BLYP run on LaPdGaAl(11-20) surface (R3m), 6.4-Å-thick slab finished: work function φ = 3.13 eV